Computed values

hexagonal Pt2 Si1 Y1 (space group P6₃/mmc, hexagonal) was studied in LDA, where its average DOS within approximately ±0.2 eV of the Fermi level equals 0.428 states/eV per atom.
Within HSE06, orthorhombic B5 N2 P1 Sb2 (space group Imm2, orthorhombic) is found to have an average DOS within approximately ±0.2 eV of the Fermi level of 0.023 states/eV per atom.
Within HSE06, hexagonal zirconium monophosphide (space group P6₃/mmc, hexagonal) (in the NpP lattice) is found to have an average DOS within approximately ±0.2 eV of the Fermi level of 0.333 states/eV per atom and a mean Fermi velocity ⟨v_F⟩ of 4.243 10⁵ m/s.
Within WC, orthorhombic ordered NaSi₀.₇₅Ge₀.₂₅ (space group Pmm2, orthorhombic) (ε_biax = -1% in the (010) plane) is found to have an average DOS within approximately ±0.2 eV of the Fermi level of 0.256 states/eV per atom.
tetragonal Ag1 Cl4 Cu2 (space group P4̄2m, tetragonal) was studied in r2SCAN (remark: doubtful: the average over energy may be far from the value at the Fermi level itself, and can even change the other way), where its average DOS within approximately ±0.2 eV of the Fermi level equals 1.098 states/eV per atom.
tetragonal Ge1 P1 Pd5 (space group P4/mmm, tetragonal) (in the Pd₅SnP lattice) was studied in vdW-DF3-opt2, where its average DOS within approximately ±0.2 eV of the Fermi level equals 0.479 states/eV per atom.
Within r²SCAN+rVV10, tetragonal Fe5 Si4 W1 (space group P4/mmm, tetragonal) is found to have an average DOS within approximately ±0.2 eV of the Fermi level of 0.250 states/eV per atom.
Within vdW-DF-cx, WPtCu (space group I4mm) is found to have an average DOS within approximately ±0.2 eV of the Fermi level of 0.480 states/eV per atom and a mean Fermi velocity ⟨v_F⟩ of 4.569 10⁵ m/s.
Within HSE06, tetragonal Cu2 Nb1 (space group I4/mmm, tetragonal) is found to have an average DOS within approximately ±0.2 eV of the Fermi level of 0.589 states/eV per atom, a mean Fermi velocity ⟨v_F⟩ of 6.402 10⁵ m/s, a shear modulus (VRH average) of 42.24 GPa, an E_VRH of 115.8 GPa, a C11 of 202.6 GPa and a C12 of 135.9 GPa.
Within PBEsol, monoclinic copper thiochromite (space group C2/m, monoclinic) (remark: not the ground state) is found to have an average DOS within approximately ±0.2 eV of the Fermi level of 0.621 states/eV per atom, a spin polarization near E_F of 8.27 %, a maximum spin magnetic moment on a single atom of 1.053 Bohr magnetons and a total energy with respect to the I41/amd structure of 70.14 meV/atom.
Within PBEsol, orthorhombic La4 Sb1 Te3 (space group Cmmm, orthorhombic) is found to have an average DOS within approximately ±0.2 eV of the Fermi level of 0.564 states/eV per atom.
Within AM05, trigonal Ag4 In3 Y2 (space group P3̄m1, trigonal) is found to have an average DOS within approximately ±0.2 eV of the Fermi level of 0.339 states/eV per atom.
Within r2SCAN, tetragonal Ru8 W1 (space group I4/mmm, tetragonal) is found to have an average DOS within approximately ±0.2 eV of the Fermi level of 1.043 states/eV per atom, a shear modulus (VRH average) of 174.5 GPa, an E_VRH of 445.2 GPa, a C11 of 604.4 GPa, a C12 of 132.6 GPa and a C13 of 255.6 GPa.
Within PBEsol, orthorhombic Ag2 Au1 Pd4 (space group Immm, orthorhombic) is found to have an average DOS within approximately ±0.2 eV of the Fermi level of 0.902 states/eV per atom.
CoLa2C2 (space group I4/mmm) was studied in PBEsol, where its average DOS within approximately ±0.2 eV of the Fermi level equals 0.790 states/eV per atom, its spin polarization near E_F equals 11.38 % and its maximum spin magnetic moment on a single atom equals 0.310 Bohr magnetons.
orthorhombic La3 Mg2 Sn1 (space group Cmmm, orthorhombic) ([010] axis strained by +2.4%, remaining dimensions unchanged) was studied in r2SCAN, where its average DOS within approximately ±0.2 eV of the Fermi level equals 0.923 states/eV per atom, its strain energy equals 3.683 meV/atom and its uniaxial stress (+ tensile, − compressive) equals 1.568 GPa.
tetragonal Al1 Fe1 La2 O6 (space group P4/mmm, tetragonal) was studied in WC, where its average DOS within approximately ±0.2 eV of the Fermi level equals 0.272 states/eV per atom, its spin polarization near E_F equals -64.74 % and its maximum spin magnetic moment on a single atom equals 3.285 Bohr magnetons.
orthorhombic Mo1 Nb6 Rh1 (space group Pmmm, orthorhombic) was studied in mBEEF (remark: doubtful: the k-mesh, or the interpolation on it, may be too coarse), where its average DOS within approximately ±0.2 eV of the Fermi level equals 0.621 states/eV per atom.
cubic Hf1 Mn4 W1 (space group F4̄3m, cubic) was studied in HSE06, where its average DOS within approximately ±0.2 eV of the Fermi level equals 0.679 states/eV per atom.
Ge2Ga2Se5 (space group P-3m1) was studied in HSE12s, where its average DOS within approximately ±0.2 eV of the Fermi level equals 0.086 states/eV per atom.
Within vdW-DF-C09, NbNi (space group Pmma) is found to have an average DOS within approximately ±0.2 eV of the Fermi level of 1.109 states/eV per atom and a mean Fermi velocity ⟨v_F⟩ of 2.954 10⁵ m/s.
B2 yttrium antimonide was studied in r2SCAN, where its average DOS within approximately ±0.2 eV of the Fermi level equals 0.584 states/eV per atom.
Within MS1, trigonal Co1 Hf3 Ni2 Si3 (space group P3m1, trigonal) ([0001] axis strained by +4.5%, remaining dimensions unchanged) is found to have an average DOS within approximately ±0.2 eV of the Fermi level of 0.620 states/eV per atom.
MnPt2Co3 (space group C2/m) (+1.5% uniaxial strain along [010]) was studied in HISS, where its average DOS within approximately ±0.2 eV of the Fermi level equals 0.206 states/eV per atom, its spin polarization near E_F equals -14.17 % and its maximum spin magnetic moment on a single atom equals 4.158 Bohr magnetons.